Computed values

Task: estimate the RPBE//r2SCAN+rVV10 result for the reaction SiHCl* → SiCl* + H* (decomposition of an adsorbed fragment; the group's H moves to a surface Ge atom that is bonded to its site) bridging neighbouring atoms of two dimers in one row (Ge and Ge) on otherwise clean Si(001)-(2×1) with a Ge top layer (surface cell area 2.36 nm²) (remark: not checked against measurements; a state with two lone dangling bonds may have a lower, spin-polarized form; the initial surface has a lower form).
Answer: energy change of the reaction -0.18 eV

Q: What does RPBE//rev-vdW-DF2 give for the reaction SiH* → H* + Si* on Si-terminated C49-TiSi2(021) (axes a < c < b) (remark: not checked against measurements)?
A: The reaction energy relative to isolated adsorbed species, without coadsorbate interactions is 0.08 eV.

Task: estimate the rev-vdW-DF2//r2SCAN+rVV10 result for the reaction O-H* + MoOF4 → O-MoOF3* + HF on a-WO₃ surface (4.1 OH nm⁻²) representing the native oxide of tungsten (1.46 nm² surface unit cell) (remark: not checked against measurements; one patch of a glass that a learned potential made).
Answer: final-state energy with products adsorbed, relative to reactants at infinite separation -0.46 eV, reaction energy between isolated reactants and isolated products 0.46 eV, overall energy change from isolated reactants to isolated products (with annealing of the surface) -0.04 eV and by-product desorption energy 0.92 eV

Task: estimate the optB88-vdW//rev-vdW-DF2 result for the transfer of (CH₃)₃CNH₂ from adsorbed Mo((CH₃)₃CNH₂)(NH) to the Mo/N-terminated β-Mo₂N(001) surface to leave adsorbed Mo(NH) (remark: this method puts whole depositions too far uphill; the program warned about an electronic state).
Answer: reaction energy relative to isolated adsorbed species, without coadsorbate interactions 0.21 eV

Task: estimate the rev-vdW-DF2//r2SCAN+rVV10 result for the etch step *AlCl2 + *Cl → AlCl3(g) (the Al is an adatom, and takes Cl from the terrace) on (110) RuAl with 1.0 Cl nm⁻² on its terrace (surface unit cell of 1.00 nm²) (remark: not checked against measurements; its electronic state is in doubt; r2SCAN+rVV10's magnetism here may be an artefact).
Answer: ΔE_rxn (to separated products) 2.40 eV, E_rxn to the adsorbed product state 0.14 eV and E_des of the gaseous product 2.26 eV

Q: What does HSE06-D3(BJ)//r2SCAN+rVV10 give for the etch step CHF3(g) → CHF2 (on 1 Si) + F (on 1 Si) (CHF3 breaking its C-F bond) on clean Si(100) surface in the p(2×2) buckled-dimer reconstruction (surface unit cell of 1.18 nm²) (remark: not checked against measurements; its electronic state is in doubt)?
A: The ΔE_rxn (separated reactants → product, most favourable site found) is -2.64 eV.

Task: estimate the optB88-vdW//rev-vdW-DF2 result for the splitting of adsorbed CN into C and N adatoms on Si/Ti-terminated Ti₅Si₃(0001) (remark: not checked against measurements; the program warned about an electronic state).
Answer: reaction energy relative to isolated adsorbed species, without coadsorbate interactions -1.35 eV

Q: What does RPBE//rev-vdW-DF2 give for the reaction Al(CH3)ClF* → AlClF* + CH3* on Al-terminated γ-TiAl(110) (remark: this method puts whole depositions too far uphill)?
A: The reaction energy relative to isolated adsorbed species, without coadsorbate interactions is 0.32 eV.

Q: What does RPBE//rev-vdW-DF2 give for CHCHCHCH* dissociation into CHCHCH* and CH* on the Al-terminated θ-CuAl₂(001) surface (remark: not checked against measurements)?
A: The reaction energy relative to isolated adsorbed species, without coadsorbate interactions is -0.67 eV.

Q: What does ωB97M-V//r2SCAN+rVV10 give for the reaction HfI4 → HfI3* + I* on hydroxylated (1̄11) surface of monoclinic ZrO₂, with 4.5 bridging OH groups per nm² (1.33 nm² surface unit cell) (remark: not checked against measurements)?
A: The final-state energy with products adsorbed, relative to reactants at infinite separation is -3.70 eV.

Task: estimate the rev-vdW-DF2 result for the reaction CH3C(N)NC(CH2)O* + O* → CH3C(N)NC(CH)O* + OH* on Cu(111) (remark: not checked against measurements).
Answer: reaction energy relative to isolated adsorbed species, without coadsorbate interactions 0.22 eV

Q: What does r2SCAN on r2SCAN+rVV10 geometries give for the reaction Si-O + HBr → Si-Br + H-O of one molecule with one Si-O bond in porous OSG low-k dielectric (SiCOH) with Si:CH3 = 3:2 (represented by Si₂₇C₁₈O₄₅H₅₄) (at a typical Si–O–Si linkage of 143°, breaking bond 1.61 Å, target Si bonded to 4 O, leaving O to 2 Si) (remark: the same calculation in r2SCAN+rVV10 missed its lab check on reaction energies; the glass is a bond-switching model)?
A: The energy of the product minus that of the free molecule plus the empty glass is 0.61 eV.

Task: estimate the r2SCAN+rVV10//rev-vdW-DF2 result for the transfer of one O atom from adsorbed CH₃NC(CH₃)(O)NCH₃ to the Ru(101̄1) surface to leave adsorbed Me-amd (Me-amd: N,N'-dimethylacetamidinate) (remark: not checked against measurements).
Answer: reaction energy relative to isolated adsorbed species, without coadsorbate interactions -1.23 eV

Task: estimate the rev-vdW-DF2//r2SCAN+rVV10 result for the reaction O-Mo(NMe2)3* → O-MoH(NMe2)2* + MeN=CH2 (β-hydride elimination; following O-H* + Mo(NMe2)4 → O-Mo(NMe2)3* + HNMe2; the grafted Mo is bonded to one O of the surface) on α-cristobalite SiO2(101) with 4.9 single silanols per nm² (1.63 nm² cell) (remark: not checked against measurements; a structure isn't fully relaxed).
Answer: reaction energy with products at infinite separation 2.02 eV and product desorption energy 1.56 eV

Q: What does optB88-vdW//rev-vdW-DF2 give for CH₂NH₂(ads) → CH₂(ads) + NH₂(ads) on Mo(321) (remark: not checked against measurements)?
A: The reaction energy relative to isolated adsorbed species, without coadsorbate interactions is -1.11 eV.

Task: estimate the RPBE//rev-vdW-DF2 result for dissociation of adsorbed SiH₃OC(CH₃)(CHC(CH₃)(O)) into adsorbed acetylacetonate (acac) and adsorbed SiH₃ on the Ni/Si-terminated (111) surface of NiSi (acac: acetylacetonate) (remark: not checked against measurements; a lower, chelated state may have been missed).
Answer: reaction energy relative to isolated adsorbed species, without coadsorbate interactions -1.02 eV

Q: What does RPBE//rev-vdW-DF2 give for the reaction Hf(N(CH3)2)2N* → Hf(N(CH3)2)2* + N* on Hf/N-terminated HfN(100) (remark: this method puts whole depositions too far uphill; the program warned about an electronic state)?
A: The reaction energy relative to isolated adsorbed species, without coadsorbate interactions is 2.49 eV.

Task: estimate the optB88-vdW//rev-vdW-DF2 result for loss of one H atom from adsorbed SiHI₃ to the surface, forming SiI₃* and H*, on Si-terminated CoSi₂(111) (remark: not checked against measurements).
Answer: reaction energy relative to isolated adsorbed species, without coadsorbate interactions -0.97 eV

Q: What does PBE0-D3(BJ) on r2SCAN+rVV10 geometries give for the reaction Si-N + HCl → Si-Cl + H-N of one molecule with one Si-N bond in vitreous Si₃N₄ (at a typical Si–N–Si linkage of 129°, breaking bond 1.65 Å, target Si bonded to 4 N, leaving N to 2 Si) (remark: the same calculation in r2SCAN+rVV10 missed its lab check on reaction energies; a learned potential made the glass; other bonds change too; the molecule splits at another bond first; the attacked bond doesn't fully break)?
A: The energy of the product minus that of the free molecule plus the empty glass is 1.22 eV.

Q: What does rev-vdW-DF2//r2SCAN+rVV10 give for the reaction [C2H3O2]* + Mo(PhEt)2 → [C2H3O2]Mo(PhEt)* + PhEt (Mo(PhEt)2 = bis(ethylbenzene)molybdenum) at a full inhibitor layer of acetic acid (bound by AcOH + OH* → C2H3O2* + H2O; 5.4 per nm²) on amorphous Al2O3 with 7.2 OH per nm² (1.11 nm² cell) (remark: not checked against measurements; one patch of a glass that a learned potential made; the reference layer relaxed to a lower form; the slab has a lower form)?
A: The reaction energy between isolated reactants and isolated products is 1.11 eV.

Task: estimate the r2SCAN+rVV10 result for the reaction MoF6 → MoF5* + F* (with one of the surface's O pulled off it and onto the Mo in the product's settled form) on amorphous HfO₂ with a surface F density of 6.7 nm⁻² (1.19 nm² surface unit cell) (remark: not checked against measurements; one patch of a glass that a learned potential made; the slab has a lower form).
Answer: ΔEr for forming the adsorbed products from the non-interacting reactants, with the surface annealed -2.40 eV

Task: estimate the optB88-vdW//rev-vdW-DF2 result for dissociation of adsorbed cyclo[CH₂CH₂CH₂CH₂CH₂] into cyclo[CH₂CH₂CH₂CH₂CH]* and H* on Ni(111) (remark: not checked against measurements).
Answer: reaction energy relative to isolated adsorbed species, without coadsorbate interactions 0.37 eV

Q: What does r2SCAN+rVV10//rev-vdW-DF2 give for the reaction Ti(CH3)2Cp2* + H* → Ti(CH3)2(Cp)* + CpH* on Al-terminated Al3Ti(110) (remark: this method puts whole depositions too far uphill; may include the slab's own magnetism)?
A: The reaction energy relative to isolated adsorbed species, without coadsorbate interactions is -0.32 eV.

Q: What does r2SCAN+rVV10//rev-vdW-DF2 give for the elementary step SiH₂Cl₂* → SiH₂Cl* + Cl* on the Ni-terminated (100) surface of δ-Ni₂Si (axes b < a < c) (remark: not checked against measurements)?
A: The reaction energy relative to isolated adsorbed species, without coadsorbate interactions is -0.66 eV.

Q: What does r2SCAN+rVV10//rev-vdW-DF2 give for the reaction cyclo[CH2CH2CHCHCH]* → CpH* + H* on N/Ti-terminated TiN(100) (remark: not checked against measurements)?
A: The reaction energy relative to isolated adsorbed species, without coadsorbate interactions is 0.97 eV.

Q: What does rev-vdW-DF2//r2SCAN+rVV10 give for the reaction Ru(tmm)(CO)3 → C7H5O3Ru* + H* (by C-H scission; Ru(tmm)(CO)3 = tricarbonyl(trimethylenemethane)ruthenium) at a full inhibitor layer of butanethiol (bound by BuSH → C4H9* + S* + ½ H2; 2.7 per nm²), less one molecule per cell, on bare W(110) (1.48 nm² cell) (remark: not checked against measurements; no path to this product was searched; other bonds change too; the inhibitors move aside, over an unknown barrier)?
A: The final-state energy with products adsorbed, relative to reactants at infinite separation is -3.66 eV.

Q: What does optB88-vdW//rev-vdW-DF2 give for the reaction Rh(chd)* + O* → Rh* + cyclo[CH(O)CHCH2CH2CHCH]* on Rh(211) (chd: 1,3-cyclohexadiene) (remark: this method puts whole depositions too far uphill)?
A: The reaction energy relative to isolated adsorbed species, without coadsorbate interactions is 1.35 eV.

Task: estimate the rev-vdW-DF2 result for the reaction CCCCC* → CCC* + C2* on Si-terminated NiSi2(111) (remark: not checked against measurements).
Answer: reaction energy relative to isolated adsorbed species, without coadsorbate interactions 0.53 eV

Q: What does optB88-vdW//rev-vdW-DF2 give for the reaction RuH(PF3)3* → RuH(PF3)2* + PF3* on Ru/Si-terminated CsCl-type RuSi(110) (remark: this method puts whole depositions too far uphill)?
A: The reaction energy relative to isolated adsorbed species, without coadsorbate interactions is -0.04 eV.

Task: estimate the HSE06-D3(BJ)//r2SCAN+rVV10 result for the reaction SiMe3(NMe2) → SiMe3* + NMe2* (dissociative adsorption) on bare (101̄0) surface of wurtzite ZnO (surface cell area 1.34 nm²) (remark: not checked against measurements; a structure isn't fully relaxed; charge probably enters the slab's conduction band, so it's sensitive to the k-mesh and method).
Answer: energy of the product relative to the separated reactants -1.43 eV

Q: What does RPBE//rev-vdW-DF2 give for CH₃N(CH₃)CHCH₂* → CH₃N(CH₃)CCH₂* + H* on Al/Ni-terminated NiAl(110) (remark: not checked against measurements)?
A: The reaction energy relative to isolated adsorbed species, without coadsorbate interactions is 0.25 eV.

Task: estimate the optB88-vdW//rev-vdW-DF2 result for SiH₃CH₃* decomposition to CH₃* + SiH₃* on an Si-terminated IrSi(011) slab with axes labelled so that b < a < c (remark: not checked against measurements).
Answer: reaction energy relative to isolated adsorbed species, without coadsorbate interactions -1.36 eV